First-principles data

SCAN run on CoPdCu2In in P3m1 (remark: not the ground state) finished: magnetic moment = 0.4 μB per atom
BEEF-vdW run on ZrFe4Au in F-43m finished: magnetic moment = 1.4 μB per atom
DFT-LDA run on BaRhSiO6 in P312 finished: magnetic moment = 0.0 μB per atom
TM run on Pt4Ni6LiAu in I4/mmm, at the lattice parameters of Pt4Pd6LiAu finished: magnetic moment = 0.5 μB per atom
AM05+U run on CdVAlO4 in Imma finished: magnetic moment = 0.3 μB per atom
WC run on Fe2Ga3 in P-3m1 finished: magnetic moment = 0.8 μB per atom
r²SCAN run on NaCrTiS4 in Cm, under 10 GPa finished: magnetic moment = 0.4 μB per atom
GGA-PBEsol run on Zr2MnCo6Sn3 in Immm finished: magnetic moment = 0.7 μB per atom
r²SCAN run on K2TaRuO6 in Fm-3m finished: magnetic moment = 0.3 μB per atom
rVV10 run on NbMo2In9 in Fmmm finished: magnetic moment = 0.1 μB per atom
LDA (VWN) run on EuAgTeF in P4/nmm finished: magnetic moment = 1.7 μB per atom
GGA-PBEsol run on Ta2AlCo5 in C222, +1.2% strain applied along the [100] axis finished: magnetic moment = 0.2 μB per atom